Within LAK on r2SCAN geometries, an O atom (bonded to 1 In, 2 Ga and 1 Zn; to 2 Ga and 1 Zn without the defect; 3.69 Å from the defect) at an O vacancy holding one H (charge -1; as H on metal; the missing O was bonded to 1 Ga and 3 Zn; nearest metals Ga at 1.7 Å, Zn at 1.8 Å, Zn at 2.1 Å, Ga at 3.7 Å and In at 3.7 Å) in amorphous InGaZnO4 of low density (4.75 g/cm³) (remark: such values missed their lab check; a learned potential made the glass; it may ionize in a larger cell; metals trap two of the electrons, and in HSE06 such forms are almost never as stable as charge +1) is found to have a C_Q(¹⁷O) of -3.26 MHz.
An O atom (bonded to 2 In and 1 Ga at 1.86 to 2.32 Å) in amorphous In-Ga-Zn oxide (In:Ga:Zn = 10:1:1) (defect-free, quenched sample 4) was studied in r²SCAN (remark: such values missed their lab check; a learned potential made the glass), where its C_Q(¹⁷O) equals 4.75 MHz and its quadrupolar asymmetry parameter ηQ equals 0.49.
An O atom (bonded to 2 In and 2 Zn; 3.16 Å from the defect) at an O vacancy (charge 0; the missing O was bonded to 3 In and 1 Zn; nearest metals In at 1.5 Å, Zn at 1.8 Å, In at 2.3 Å, In at 2.9 Å and Zn at 3.3 Å) in amorphous In-Ga-Zn-O (In:Ga:Zn = 5:1:6) was studied in LAK on r2SCAN geometries (remark: such values missed their lab check; a learned potential made the glass), where its C_Q(¹⁷O) equals -2.65 MHz.
Within LAK on r2SCAN geometries, an O atom (bonded to 4 Zn; 2.99 Å from the defect) at interstitial H (charge -1; as H on metal; nearest metals Zn at 1.7 Å, Zn at 1.7 Å, Ga at 2.6 Å, Zn at 2.7 Å and Ga at 3.0 Å) in amorphous In-Ga-Zn-O (In:Ga:Zn = 1:3:6) (remark: such values missed their lab check; a learned potential made the glass; usually not the lowest form at this charge; the sign means little, as η is near 1) is found to have a C_Q(¹⁷O) of 2.43 MHz.
Within r²SCAN, an O atom (bonded to 3 Ga at 1.87 to 2.01 Å) in amorphous In-Ga-Zn-O (In:Ga:Zn = 3:1:2) (defect-free, quenched sample 3) (remark: such values missed their lab check; a learned potential made the glass) is found to have a C_Q(¹⁷O) of 5.06 MHz and a quadrupolar asymmetry parameter ηQ of 0.39.
Within LAK on r2SCAN geometries, an O atom (bonded to 2 In and 1 Ga; 2.63 Å from the defect) at interstitial H (charge -1; as H on metal; nearest metals Zn at 1.7 Å, In at 2.1 Å, Ga at 2.2 Å, In at 3.2 Å and In at 3.7 Å) in amorphous In-Ga-Zn oxide (In:Ga:Zn = 4:1:1) (remark: such values missed their lab check; a learned potential made the glass; usually not the lowest form at this charge; includes a lasting rearrangement of the glass) is found to have a C_Q(¹⁷O) of 4.04 MHz.
An O atom (bonded to 3 Zn at 1.86 to 1.95 Å) in amorphous ternary oxide containing indium and zinc in a mole ratio of 1 to 3 (defect-free, quenched sample 1) was studied in LAK on r2SCAN geometries (remark: such values missed their lab check; a learned potential made the glass), where its C_Q(¹⁷O) equals 2.69 MHz.
Within r²SCAN, an O atom (bonded to 3 Ga; 3.60 Å from the defect) at interstitial H (charge +1; as a hydroxyl; nearest metals Ga at 2.4 Å, Ga at 2.5 Å, Ga at 2.8 Å, Ga at 3.3 Å and Ga at 3.3 Å) in amorphous Ga2O3 (remark: such values missed their lab check; a learned potential made the glass; includes a lasting rearrangement of the glass) is found to have a C_Q(¹⁷O) of 5.41 MHz and a quadrupolar asymmetry parameter ηQ of 0.44.
An O atom (bonded to 3 In and 1 Zn; 2.66 Å from the defect) at interstitial H (charge -1; as H on metal; nearest metals In at 2.0 Å, In at 2.0 Å, Zn at 2.8 Å, In at 2.9 Å and In at 3.8 Å) in amorphous ternary oxide containing indium and zinc in a mole ratio of 1 to 1 was studied in LAK on r2SCAN geometries (remark: such values missed their lab check; a learned potential made the glass; usually not the lowest form at this charge), where its C_Q(¹⁷O) equals -1.87 MHz.
An O atom (bonded to 3 In and 1 Ga; 3.72 Å from the defect) at interstitial H (charge -1; as H on metal; nearest metals Ga at 1.7 Å, In at 2.0 Å, Ga at 3.3 Å, In at 3.3 Å and In at 3.4 Å) in amorphous ternary oxide containing indium and gallium in a mole ratio of 1 to 1 was studied in LAK on r2SCAN geometries (remark: such values missed their lab check; a learned potential made the glass; usually not the lowest form at this charge), where its C_Q(¹⁷O) equals -1.27 MHz.
An O atom (bonded to 3 In; to 2 In and 1 Zn without the defect; 3.53 Å from the defect) at an O vacancy (charge +2; the missing O was bonded to 1 In and 3 Zn; nearest metals Zn at 1.8 Å, Zn at 2.7 Å, In at 3.1 Å, Zn at 3.5 Å and Ga at 3.6 Å) in amorphous In-Ga-Zn-O (In:Ga:Zn = 2:1:2) was studied in HSE06 on r2SCAN geometries (remark: such values missed their lab check; a learned potential made the glass; includes a lasting rearrangement of the glass; the sign means little, as η is near 1), where its C_Q(¹⁷O) equals -4.89 MHz.
Within HSE06 on r2SCAN geometries, an O atom (bonded to 2 Ga and 1 Zn; 3.14 Å from the defect) at an O vacancy holding one H (charge +1; as H on metal; the missing O was bonded to 1 In and 2 Ga; nearest metals Ga at 2.0 Å, In at 2.0 Å, Ga at 2.4 Å, Ga at 3.5 Å and Zn at 3.5 Å) in amorphous In-Ga-Zn oxide (In:Ga:Zn = 2:3:1) (remark: such values missed their lab check; a learned potential made the glass) is found to have a C_Q(¹⁷O) of 5.75 MHz.
An O atom (neighbours Ga at 1.93 Å (which has 5 O), Zn at 1.98 Å (4 O), In at 2.25 Å (5 O), In at 2.37 Å (5 O); 2.55 Å from the defect) at an O vacancy (charge 0; the missing O was bonded to 1 In, 1 Ga and 1 Zn; nearest metals Ga at 1.4 Å, In at 1.8 Å, Zn at 2.0 Å, In at 3.6 Å and In at 3.8 Å) in amorphous In-Ga-Zn oxide (In:Ga:Zn = 2:1:1) was studied in HSE06 on r2SCAN geometries (remark: such values missed their lab check; a learned potential made the glass; the sign means little, as η is near 1), where its C_Q(¹⁷O) equals -3.57 MHz and its quadrupolar asymmetry parameter ηQ equals 0.93.
An O atom (bonded to 2 Ga and 1 Zn; 2.85 Å from the defect) at an O vacancy holding one H (charge -1; as H on metal; the missing O was bonded to 3 Ga; nearest metals Ga at 1.6 Å, Ga at 1.8 Å, Ga at 2.1 Å, Ga at 3.4 Å and Ga at 3.6 Å) in amorphous In-Ga-Zn-O (In:Ga:Zn = 1:3:2) was studied in r²SCAN (remark: such values missed their lab check; a learned potential made the glass; metals trap two of the electrons, and in HSE06 such forms are almost never as stable as charge +1), where its C_Q(¹⁷O) equals 4.66 MHz and its quadrupolar asymmetry parameter ηQ equals 0.29.
An O atom (bonded to 1 Ga and 3 Zn; 3.02 Å from the defect) at an O vacancy holding one H (charge +1; as H on metal; the missing O was bonded to 1 In and 2 Zn; nearest metals Zn at 1.8 Å, In at 2.0 Å, Zn at 2.8 Å, Zn at 2.9 Å and Zn at 3.0 Å) in amorphous In-Ga-Zn-O (In:Ga:Zn = 1:1:2) was studied in r²SCAN (remark: such values missed their lab check; a learned potential made the glass), where its C_Q(¹⁷O) equals 3.49 MHz and its quadrupolar asymmetry parameter ηQ equals 0.34.
An O atom (bonded to 2 In and 2 Ga; to 2 In and 1 Ga without the defect; 3.21 Å from the defect) at an O vacancy (charge 0; the missing O was bonded to 2 In and 1 Ga; nearest metals Ga at 1.6 Å, In at 1.8 Å, In at 1.9 Å, In at 3.1 Å and Ga at 3.3 Å) in amorphous In-Ga-Zn-O (In:Ga:Zn = 4:2:3) was studied in HSE06 on r2SCAN geometries (remark: such values missed their lab check; a learned potential made the glass), where its C_Q(¹⁷O) equals 1.79 MHz.
Within HSE06 on r2SCAN geometries, an O atom (bonded to 1 In and 3 Zn; 3.32 Å from the defect) at interstitial H (charge -1; as a hydroxyl; nearest metals In at 2.6 Å, Zn at 2.7 Å, In at 2.8 Å, Zn at 2.8 Å and Zn at 2.9 Å) in amorphous ternary oxide containing indium and zinc in a mole ratio of 1 to 2 (remark: such values missed their lab check; a learned potential made the glass; metals trap two of the electrons, and in HSE06 such forms are almost never as stable as charge +1; includes a lasting rearrangement of the glass) is found to have a C_Q(¹⁷O) of -3.79 MHz.
An O atom (bonded to 2 In and 1 Ga; to 2 In and 2 Ga without the defect; 2.75 Å from the defect) at interstitial H (charge -1; as H on metal; nearest metals Ga at 1.6 Å, Ga at 2.9 Å, Ga at 3.1 Å, In at 3.2 Å and In at 3.2 Å) in amorphous In-Ga-Zn-O (In:Ga:Zn = 1:4:1) was studied in r²SCAN (remark: such values missed their lab check; a learned potential made the glass; usually not the lowest form at this charge; includes a lasting rearrangement of the glass), where its C_Q(¹⁷O) equals 5.81 MHz and its quadrupolar asymmetry parameter ηQ equals 0.13.
Within HSE06 on r2SCAN geometries, an O atom (bonded to 3 In and 1 Zn; 2.69 Å from the defect) at an O vacancy holding one H (charge +1; as H on metal; the missing O was bonded to 3 In and 1 Zn; nearest metals In at 1.9 Å, In at 2.5 Å, In at 2.5 Å, Zn at 2.6 Å and In at 3.3 Å) in amorphous In-Ga-Zn-O (In:Ga:Zn = 5:1:3) (remark: such values missed their lab check; a learned potential made the glass; includes a lasting rearrangement of the glass) is found to have a C_Q(¹⁷O) of 3.10 MHz.
An O atom (bonded to 1 In and 2 Ga; 2.76 Å from the defect) at interstitial H (charge -1; as H on metal; nearest metals In at 1.9 Å, In at 2.0 Å, In at 2.8 Å, In at 3.1 Å and In at 3.4 Å) in amorphous In-Ga-Zn-O (In:Ga:Zn = 2:2:1) was studied in r²SCAN (remark: such values missed their lab check; a learned potential made the glass; usually not the lowest form at this charge), where its C_Q(¹⁷O) equals 4.86 MHz and its quadrupolar asymmetry parameter ηQ equals 0.18.
Within LAK on r2SCAN geometries, an O atom (neighbours Ga at 1.87 Å (which has 4 O), Ga at 2.01 Å (5 O), Ga at 2.09 Å (5 O), In at 2.34 Å (6 O); 2.43 Å from the defect) at interstitial H (charge -1; as H on metal; nearest metals Ga at 1.7 Å, In at 2.3 Å, Ga at 2.5 Å, In at 2.8 Å and In at 3.1 Å) in amorphous ternary oxide containing indium and gallium in a mole ratio of 1 to 5 (remark: such values missed their lab check; a learned potential made the glass; usually not the lowest form at this charge) is found to have a C_Q(¹⁷O) of -2.18 MHz and a quadrupolar asymmetry parameter ηQ of 0.20.
Within LAK on r2SCAN geometries, an O atom (bonded to 1 Ga and 2 Zn at 1.83 to 1.92 Å) in amorphous ternary oxide containing gallium and zinc in a mole ratio of 5 to 1 (defect-free, quenched sample 2) (remark: such values missed their lab check; a learned potential made the glass) is found to have a C_Q(¹⁷O) of 4.03 MHz.
Within LAK on r2SCAN geometries, an O atom (bonded to 1 Ga and 3 Zn at 1.84 to 2.22 Å) in amorphous In-Ga-Zn-O (In:Ga:Zn = 1:1:4) (defect-free, quenched sample 2) (remark: such values missed their lab check; a learned potential made the glass) is found to have a C_Q(¹⁷O) of -3.27 MHz.
Within LAK on r2SCAN geometries, an O atom (bonded to 1 Ga and 3 Zn; 3.68 Å from the defect) at an O vacancy holding one H (charge -1; as H on metal; the missing O was bonded to 1 Ga and 3 Zn; nearest metals Ga at 1.5 Å, Zn at 1.7 Å, Zn at 1.8 Å, Zn at 2.0 Å and Ga at 3.3 Å) in amorphous ternary oxide containing gallium and zinc in a mole ratio of 1 to 1 (remark: such values missed their lab check; a learned potential made the glass; metals trap two of the electrons, and in HSE06 such forms are almost never as stable as charge +1) is found to have a C_Q(¹⁷O) of 1.71 MHz.
Within r²SCAN, an O atom (bonded to 4 In at 2.04 to 2.43 Å) in amorphous ternary oxide containing indium and zinc in a mole ratio of 5 to 1 (defect-free, quenched sample 1) (remark: such values missed their lab check; a learned potential made the glass) is found to have a C_Q(¹⁷O) of 3.25 MHz and a quadrupolar asymmetry parameter ηQ of 0.88.
An O atom (bonded to 3 Ga at 1.84 to 2.02 Å) in amorphous In-Ga-Zn-O (In:Ga:Zn = 1:2:1) (defect-free, quenched sample 1) was studied in r²SCAN (remark: such values missed their lab check; a learned potential made the glass; the sign means little, as η is near 1), where its C_Q(¹⁷O) equals 3.39 MHz and its quadrupolar asymmetry parameter ηQ equals 0.94.